Q: What does r2SCAN molecular dynamics give for one impact of a neutral 35 eV Ar atom on reconstructed bare β-Si3N4(0001) (0° off-normal, 0 K slab, initial line of flight 1.78 Å from N (z = 0.8 Å) and 0.46 Å from Si (z = 1.9 Å), depth z positive into the slab from the outermost host atom) (remark: one trajectory, not a mean)?
A: The kinetic energy of the substrate at t = 1 fs is 0.00 eV, the kinetic energy of the substrate at t = 6 fs is 0.00 eV, the kinetic energy of the substrate at t = 11 fs is 0.02 eV, the kinetic energy of the substrate at t = 16.2 fs is 0.29 eV, the kinetic energy of the substrate at t = 21.9 fs is 2.26 eV and the kinetic energy of the substrate at t = 24.9 fs is 6.98 eV.

Q: What does r2SCAN molecular dynamics give for one impact of a neutral 25 eV Ar atom on monolayer WSe2 (incidence angle 0°, b = 1.12 Å from the topmost Se and b = 1.16 Å from W 1.7 Å below the top, T_slab = 0 K, depth below the uppermost host atom, negative above) (remark: one trajectory, not a mean)?
A: The kinetic energy of the substrate at t = 459.4 fs is 7.73 eV.

Task: estimate the r2SCAN molecular dynamics result for one impact of a neutral 50 eV Ar atom on α-quartz SiO2(0001) with 9.7 geminal silanols per nm², after adding 5.6 HF per nm² (incident along the normal, aimed at a point 0.1 Å from the highest Si atom, on a line that passes 0.63 Å from O 3.1 Å above the top and 0.63 Å from H 2.6 Å above the top, slab at 0 K, depths below the host's highest atom, negative above it) (remark: the total energy wasn't well conserved; one trajectory, not a mean).
Answer: kinetic energy of the substrate at t = 25.7 fs 23.29 eV, kinetic energy of the substrate at t = 33.1 fs 21.67 eV, kinetic energy of the substrate at t = 48.7 fs 21.90 eV, kinetic energy of the substrate at t = 99 fs 24.50 eV, kinetic energy of the substrate at t = 202.9 fs 19.44 eV and kinetic energy of the substrate at t = 243.6 fs 15.77 eV

Q: What does r2SCAN molecular dynamics give for one impact of a neutral 75 eV Ar atom on Cl/Si(100)-(2×1) (two Cl per dimer, one on each atom) (θ_in = 0°, aimed 0.1 Å from the topmost atom, here Cl, along a line 0.10 Å from Cl 1.9 Å above the top and 0.67 Å from Si in the top level, surface at 0 K, depth below the host's top atom, negative if above) (remark: one trajectory, not a mean)?
A: The kinetic energy of the substrate at t = 404.2 fs is 12.22 eV and the kinetic energy of the substrate at t = 488.2 fs is 13.11 eV.

Q: What does r2SCAN molecular dynamics give for one impact of a neutral 15 eV Ar atom on clean (10-10) surface of GaN (incidence angle 0°, b = 1.79 Å from the topmost N and b = 1.80 Å from Ga 0.3 Å below the top, T_slab = 0 K, depth below the uppermost host atom, negative above) (remark: one trajectory, not a mean)?
A: The kinetic energy of the substrate at t = 1.3 fs is 0.00 eV, the kinetic energy of the substrate at t = 8.9 fs is 0.00 eV, the kinetic energy of the substrate at t = 16.5 fs is 0.01 eV, the kinetic energy of the substrate at t = 24.2 fs is 0.11 eV, the kinetic energy of the substrate at t = 34.2 fs is 1.04 eV and the kinetic energy of the substrate at t = 38.1 fs is 1.83 eV.

Q: What does r2SCAN molecular dynamics give for one impact of a neutral 25 eV Ar atom on initially bare W(110) after adding 7.1 Cl per nm² (incident along the normal, aimed at a point 0.1 Å from the highest atom, which is Cl, on a line that passes 0.08 Å from Cl 1.9 Å above the top and 1.30 Å from W 0.1 Å below the top, slab at 0 K, depths below the host's highest atom, negative above it) (remark: one trajectory, not a mean)?
A: The kinetic energy of the substrate at t = 233.1 fs is 11.84 eV and the kinetic energy of the substrate at t = 440.7 fs is 6.86 eV.

Task: estimate the r2SCAN molecular dynamics result for one impact of a neutral 25 eV Ar atom on Si0.5Ge0.5(100)-(2×1):H surface with one H bonded to each dimer atom (incident along the surface normal, aim point 0.1 Å from the topmost Si, trajectory 0.50 Å from H (1.4 Å above the top) and 0.10 Å from a top Si, T = 0 K, depth measured down from the topmost host atom (negative above)) (remark: one trajectory, not a mean).
Answer: kinetic energy of the substrate at t = 446.6 fs 5.43 eV

Task: estimate the r2SCAN molecular dynamics result for one impact of a neutral 15 eV Ar atom on clean (100) surface of TiN (incidence angle 0°, b = 1.08 Å from the topmost N and b = 1.12 Å from Ti 0.2 Å below the top, T_slab = 0 K, depth below the uppermost host atom, negative above) (remark: one trajectory, not a mean).
Answer: kinetic energy of the substrate at t = 182.2 fs 4.74 eV

Task: estimate the r2SCAN molecular dynamics result for one impact of a neutral 35 eV Ar atom on amorphous Al2O3 bearing F, in a rearranged configuration (perpendicular impact on a slab at 0 K, lateral offsets of 1.32 Å from F lying 0.7 Å above the uppermost host atom and 1.45 Å from Al lying 0.5 Å below it, depth positive below that atom) (remark: one trajectory, not a mean; a learned potential made the glass).
Answer: kinetic energy of the substrate at t = 32 fs 10.28 eV, kinetic energy of the substrate at t = 34.8 fs 13.33 eV, kinetic energy of the substrate at t = 58.1 fs 12.57 eV, kinetic energy of the substrate at t = 90.7 fs 10.25 eV, kinetic energy of the substrate at t = 131.7 fs 10.53 eV and kinetic energy of the substrate at t = 165.2 fs 12.57 eV